vanadium on W's site beside a vacancy of S in free-standing monolayer 2H-WS2 | hybrid DFT (HSE06) (remark: a hybrid suits the metal reservoir poorly; not checked against measurements) | formation energy when neutral (from bcc V, bcc W and α-S): 2.89 eV
Ru(0001) clean surface, reaction GaMe3 → GaMe2* + Me* (dissociative adsorption), 1.01 nm² supercell | r2SCAN+rVV10 (remark: not checked against measurements; other bonds change too) | reaction energy with the separated reactants as the zero of energy, to the product: -3.04 eV
isolated K adatom on an unsupported InSe monolayer | rev-vdW-DF2 (remark: a shallow level, mostly set by the cell's size; depends on the cell's size; such values missed their lab check) | (+1/0) thermodynamic transition level above the valence band edge: 1.13 eV | (+1/0) thermodynamic transition level below the conduction band edge: 0.33 eV | (+1/0) charge transition level relative to the vacuum level: -5.03 eV
gaseous ZnH(OiPr), name: hydrido(isopropoxo)zinc | ωB97M-V//ωB97X-D3(BJ) | O(2p) character of the hole left by vertical ionisation: 74 % | C(2p) character of the hole left by vertical ionisation: 17 % | rms radius of the orbital vacated by ionization without geometry relaxation: 1.4 Å
clean W(110) surface, inhibitor layer of hexamethyldisilazane (bound by SiMe3(NHSiMe3) → Si2C6H18N* + ½ H2), surface cell area 1.48 nm² | optB88-vdW//r2SCAN+rVV10 (remark: r2SCAN+rVV10 missed its lab check on layers' densities and losses; a molecule has in effect broken; its electronic state is in doubt) | reaction energy per newly adsorbed molecule as the surface density rises from 2 to 2.7 molecules/nm²: -0.25 eV
amorphous SiO2 with 4.1 OH per nm², etch step (*O)3SiCl + Cl2(g) → (*O)2SiCl2 + *OCl (Cl2 breaking the Si-O back bond), at the Si that starts bonded to O at 1.61, O at 1.63, O at 1.64 and Cl at 2.01 Å, whose 1.64 Å bond breaks, 1.45 nm² cell | HSE06-D3(BJ)//r2SCAN+rVV10 (remark: not checked against measurements; one patch of a glass that a learned potential made; one site of one small amorphous model; the surface is metastable, as it has a lower form) | energy of adsorption before reaction (negative = favourable): -0.49 eV | product energy minus the sum of the isolated reactant energies: 0.32 eV | relative energy of the product at the best site found (separated reactants as zero): -0.23 eV
monoclinic P21/c ZrO2 with 3.12% cation-site Mg doping and 1.56% of O sites vacant for charge compensation, in-plane lattice fixed to the polar phase's (001) plane at +2% biaxial strain, most stable orientation of this phase, one Zr31MgO63 special quasirandom structure | HSE06 on r2SCAN+rVV10 geometries (remark: not checked against measurements) | energy relative to the polar o-phase (Pca2_1) film: -96.2 meV per formula unit
gold (space group No. 225), H interstitial at the (111) ISF, relative to the most stable bulk site | PBEsol on rescaled r2SCAN geometries (VASP) (remark: not checked against measurements) | relative energy of the site adjacent to 4 gold atoms at a distance of 3.0 Å from the middle of the fault: -0.043 eV
tetragonal Hf0.75Zr0.25O2 (P42/nmc), 0 GPa, Hf24Zr8O64 quasirandom supercell, single configuration | r2SCAN+rVV10 | ρ: 9.462 g cm⁻³ | effective polar-mode frequency: 162 cm⁻¹
the reaction Ta(NH3)Br* → Ta(NH3)* + Br* on N-terminated ε-TaN(10-11) | r2SCAN+rVV10//rev-vdW-DF2 (remark: this method puts whole depositions too far uphill) | ΔE of reaction with adsorbates at infinite separation: 0.09 eV
oxidation of the Si–H bond in the silicon cluster model SiH(SiH3)2–H by aqueous Br2, extra explicit H2O: 3, etchant: 1 mol/L, mechanism: one-step oxidation | ωB97M-V/C-PCM//B3LYP-D4 (remark: this method missed its lab check; no saddle was found, so a constrained structure stands in for it) | Gibbs energy of the transition state relative to the separated reactants (Si-O forms, H-Br forms, Si-H breaks, Br-Br breaks and H transfer, 25 °C): 47.9 kJ/mol
a-InGaZnO4 with interstitial O, at a site where it rests at charge 0 as a peroxide ion, with O bonded to Ga at 1.85 Å, In at 2.28 Å, In at 2.29 Å, and O bonded to Zn at 1.96 Å, In at 2.22 Å | hybrid DFT (HSE06) (remark: a learned potential made the glass; not checked against measurements, and a related check on crystals missed; the RPA puts such levels lower in energy; one site in one model) | (0/-2) thermodynamic transition level below the conduction band edge: 1.01 eV
hydroxylated monoclinic ZrO2(-111), with 4.5 bridging OH per nm², reaction MoOF4 → MoOF3* + F*, 1.33 nm² cell | ωB97M-V//r2SCAN+rVV10 (remark: r2SCAN+rVV10 missed its lab check on barriers) | apparent activation energy relative to the separated reactants: -1.56 eV
GaN(0001), with OH on three in four of the top Ga atoms and H2O on the rest, reaction O-H* + HfCl4 → O-HfCl3* + HCl (first ligand exchange), 1.05 nm² cell | r2SCAN+rVV10 (remark: other bonds change too; the polar slab has an unscreened field) | TS distance between the H and Cl atoms that become bonded: 1.47 Å | TS distance between the Hf and O atoms that become bonded: 2.12 Å | TS bond length of the O–H bond that is cleaved: 1.33 Å | TS bond length of the Hf–Cl bond that is cleaved: 3.41 Å | lower bound on the imaginary vibrational wavenumber of the transition state: 256 cm⁻¹
gas-phase dissociative ionization e⁻ + SnF4(thf) → SnF4 + THF⁺ + 2 e⁻, thf: tetrahydrofuran | r2SCAN-D4//ωB97X-D3(BJ) (remark: not checked against measurements) | thermochemical threshold at 0 K: 10.02 eV
layered hexagonal (held flat) AlN with Lu on 8.33% of the cation sites, clamped to the wurtzite phase's (0001) plane at +3% biaxial strain, one quasi-random Al44Lu4N48 cell | DFT-PBEsol (remark: not checked against measurements) | relative energy (wurtzite film = 0): 162.6 meV per formula unit